Calculated properties

We ran r²SCAN on Ca3Zr3WN8 (space group R-3m) and found that its formation enthalpy is -1.48 eV/atom.
When C22H24N2O18 (space group P-1) is calculated with r2SCAN+rVV10, the formation enthalpy is -0.67 eV/atom.
When MnPdSb6 (space group C2/m) is calculated with r2SCAN+rVV10, the formation enthalpy is -0.16 eV/atom.
We ran r2SCAN+U on AgPuO4 (space group C2/m) and found that its formation enthalpy is -1.74 eV/atom.
We ran r²SCAN on CaIn2S4 (calcium indium sulfide) (space group Cmcm) and found that its formation enthalpy is -1.22 eV/atom.
When K2Ag2TeSe4 (space group C2/m) is calculated with r2SCAN+rVV10, the formation enthalpy is -0.56 eV/atom.
When Ti2PtSi2 (space group C2/m) is calculated with r²SCAN, the formation enthalpy is -0.87 eV/atom.
We ran r2SCAN+rVV10 on C18H8Mn2O6 (space group P21/c) and found that its formation enthalpy is -0.24 eV/atom.